First-principles data

Formula; Symmetry; Theory; Result
orthorhombic Hf₃N₂; Immm, orthorhombic; r²SCAN; net spin moment 0.00 Bohr magnetons per atom
trigonal CsY₁₄Zr₇Ni₁₄Si₁₄Cl₁₄; P3̄, trigonal; r2SCAN+rVV10; E_f -1.42 eV/atom